Simulation summary

| formula | space group | system | measured | theory | remark | computed VBM–CBM gap [eV] |
|---|---|---|---|---|---|---|
| ordered CdS0.5Se0.5 | P-4m2, tetragonal | - | - | evGW@r²SCAN | - | 1.9 |
| ordered Y2Se1.5S1.5 | Pmc2_1, orthorhombic | in the La4Se3S3 lattice | - | TM | doubtful: a control may not isolate what it is meant to, or may not be quite as described | 1.2 |
| S1 Sc4 Se4 Te1 | C2/m, monoclinic | - | - | DFT (LDA) | - | 0.6 |
| cubic BAs | F-43m, cubic | - | band gap = 1.82 eV (zincblende) | MS-PBEl | - | 1.5 |
| Al1 As1 Ga1 Sb1 | Pmm2, orthorhombic | (001) in-plane biaxial strain of -2.4%, no out-of-plane cell relaxation | - | DFT (LDA) | - | 0.2 |
| scheelite-type SrMoO4 | I4_1/a, tetragonal | - | - | RS-DDH | - | 6.3 |
| Ba2 Sb2 Sr1 | P-3m1, trigonal | in the Ba2SrBi2 lattice | - | DFT-HSE06 | - | 0.9 |
| Ag1 As1 Li2 S4 | I-42m, tetragonal | under biaxial strain of +1.5% in the (100) plane | - | DFT-r2SCAN | - | 1.7 |
| Ag1 Al2 Au1 O4 | P-3m1, trigonal | 2/2 SL | - | DFT-HSE06 | - | 1.4 |
| Cd2 S1 Se3 Sn2 | R3m, rhombohedral | - | - | DFT-HSE06 | - | 0.3 |
| cubic perovskite KZnF3 | - | - | - | DFT-HSE06 | - | 6.3 |
| C2 F6 O3 | P-1, triclinic | at a pressure of 4.5 GPa | - | HSE06+D3(BJ) | - | 7.8 |